{"compound": "C4H15B11Br6Ge", "space_group": "P-1, #2", "method": "HSE06+D3", "calculated density [g/cc]": 2.402, "mean nearest-neighbour (NN) spacing [Å]": 1.385, "length of lattice vector a [Å]": 7.677, "cell length b [Å]": 10.69, "unit-cell parameter c [Å]": 12.98, "average distance from the Ge site to its 3 nearest neighbors [Å]": 1.920}
{"compound": "Hf2La2O7", "space_group": "C2/m, #12", "method": "MACE-MPA-0 (machine-learned potential)", "G_Hill [GPa]": 25.70, "Young's modulus (Voigt–Reuss–Hill average) [GPa]": 70.71, "Hill-averaged Poisson ratio": 0.376, "aggregate compressional wave velocity V_P [km/s]": 4.584, "shear sound speed (polycrystalline) [km/s]": 2.046, "Debye temperature (elastic) [K]": 260.5}
{"compound": "Pt2S3Se3Ta", "space_group": "Cm, #8", "method": "r2SCAN+rVV10", "volume [Å^3/atom]": 20.8}
{"compound": "Ga2PAs", "space_group": "Cm", "measured": "GaP0.5As0.5 (alloy, F-43m): smallest direct gap = 2.04 eV (polycrystal, 1e+17 carriers per cm³, 300 K, electroreflectance)", "method": "GW (G0W0@r2SCAN)", "calculated minimum direct band gap [eV]": 2.164}
{"compound": "Mg3S4Te2Zn3", "space_group": "P3m1, #156", "method": "PET-OMat-S (machine-learned potential)", "lowest zone-center optical phonon frequency (negative if imaginary) [cm^-1]": 26.46}
{"compound": "IrRuSi3V", "space_group": "Pmm2, #25", "method": "r2SCAN", "average DOS within approximately ±0.2 eV of the Fermi level [states/eV per atom]": 0.579}
{"compound": "CoRu2Sb", "space_group": "Fm-3m, #225", "system": "(111) in-plane biaxial strain of +1%", "method": "v2-sregTM", "net spin moment [μB/atom]": 0.51}
{"compound": "CS14", "space_group": "R-3m, #166", "system": "at 1 GPa", "method": "r2SCANh", "calculated minimum direct band gap [eV]": 3.460}
{"compound": "V2NbSe4Te2", "space_group": "P-6m2", "method": "rev-vdW-DF2", "volume [Å^3/atom]": 22.7}
{"compound": "HLi2PS4", "space_group": "P1, #1", "system": "-2% uniaxial deformation along [100]", "method": "r2SCAN", "calculated band-gap energy [eV]": 2.87}
{"compound": "LaO6Pb2Ta", "space_group": "R-3, #148", "method": "r2SCAN", "volume [Å^3/atom]": 15.6}
{"compound": "PbRuO3", "space_group": "Pnma", "system": "at 6 GPa", "method": "HSE06", "average DOS within approximately ±0.4 eV of the Fermi level [states/eV per atom]": 0.163, "spin polarization near the Fermi level [%]": -98.01, "maximum atom-resolved spin moment [μ_B]": 1.220}
{"compound": "LaN2OTa", "space_group": "Fmmm, #69", "system": "(100) in-plane biaxial strain of +1.5%", "method": "PET-OMAD-S (machine-learned potential)", "strain energy [meV/atom]": 7.956, "⟨σ_∥⟩ (tension positive) [GPa]": 6.320}
{"compound": "Ni12AlAgCu2", "space_group": "P-1", "system": "+1.5% biaxial strain in the (010) plane", "method": "PBEsol", "volume [Å^3/atom]": 11.1}
{"compound": "CuPtRuTa", "space_group": "Pmmm, #47", "method": "BEEF-vdW", "average DOS within approximately ±0.2 eV of the Fermi level [states/eV per atom]": 0.212, "Fermi-surface average of v_F [10⁵ m/s]": 4.692}
{"compound": "2H-CGe", "system": "under biaxial strain of -2.25% in the (0001) plane, other dimensions fixed", "method": "PBEsol", "remark": "without LO-TO splitting", "highest-frequency Γ mode without LO–TO splitting [cm^-1]": 783}